DFT results

Q: What does PBEsol give for Ta2Ni2GeSi (110) (space group Pmc21, orthorhombic) (d_slab = 9.8 Å)?
A: The N(E) within ~0.2 eV of E_F is 0.833 states/eV per atom.

Q: What does HSE06 give for a (001)-oriented slab of Ta10Nb (approximately 7 Å thick, {510} in cubic notation)?
A: The N(E) within ~0.2 eV of E_F is 0.675 states/eV per atom.

Task: estimate the HSE12s result for Pt2NiCu3 (100) (space group C2/m, monoclinic) (d_slab = 11.7 Å).
Answer: N(E) within ~0.2 eV of E_F 0.386 states/eV per atom

Q: What does r2SCAN+rVV10 give for Ti2TaFe (space group P4/mmm, tetragonal)?
A: The N(E) within ~0.2 eV of E_F is 0.740 states/eV per atom and the ⟨v_F⟩ is 3.608 10⁵ m/s.

Q: What does HSE06 give for Ag2Al (001) (space group C2/c, monoclinic) (d_slab = 9.2 Å)?
A: The N(E) within ~0.2 eV of E_F is 0.310 states/eV per atom.

Task: estimate the r2SCAN result for Au2Ag3Cu2 (110) (space group Cmmm, orthorhombic) (d_slab = 12.0 Å).
Answer: N(E) within ~0.2 eV of E_F 0.269 states/eV per atom

Q: What does r2SCAN give for the (100) surface of YAg2GaAl (space group P4/nmm) (8.3 Å film)?
A: The N(E) within ~0.2 eV of E_F is 0.647 states/eV per atom.

Q: What does r2SCAN+D3(BJ)-ATM give for Nb4AlGeC2 (11-20) (space group P-6m2, hexagonal) (d_slab = 6.3 Å) (remark: doubtful)?
A: The N(E) within ~0.2 eV of E_F is 0.499 states/eV per atom.

Q: What does r2SCAN give for the (110) surface of TiPtCuAl (space group F-43m) (6.5 Å film)?
A: The N(E) within ~0.2 eV of E_F is 0.672 states/eV per atom.

Q: What does r2SCAN give for Y5SiSe5 (100) (space group C2/m, monoclinic) (d_slab = 6.1 Å)?
A: The N(E) within ~0.2 eV of E_F is 0.249 states/eV per atom.

Q: What does HSE06 give for VSn2 (space group P6222, hexagonal)?
A: The N(E) within ~0.2 eV of E_F is 0.251 states/eV per atom, the DOS spin polarization near E_F is -39.99 % and the largest atomic spin magnetic moment is 1.415 μB.

Q: What does WC+SOC give for AuAg4 (110) (space group I4/m, tetragonal) (d_slab = 9.1 Å)?
A: The N(E) within ~0.2 eV of E_F is 0.321 states/eV per atom.

Q: What does LDA give for the (11-20) surface of Ni2AuInSb (space group P3m1) (4.2 Å film) (remark: doubtful)?
A: The N(E) within ~0.2 eV of E_F is 0.848 states/eV per atom.

Task: estimate the HSE06 result for CaNiPN (100) (space group P4/nmm, tetragonal) (d_slab = 9.0 Å).
Answer: N(E) within ~0.2 eV of E_F 0.316 states/eV per atom

Q: What does optB88-vdW give for Sc4Ru3Si (110) (space group P4/mmm, tetragonal) (d_slab = 11.4 Å)?
A: The N(E) within ~0.2 eV of E_F is 0.617 states/eV per atom.

Q: What does BLYP give for Pt4Si (space group P4/nmm, tetragonal) (remark: doubtful)?
A: The N(E) within ~0.2 eV of E_F is 0.540 states/eV per atom.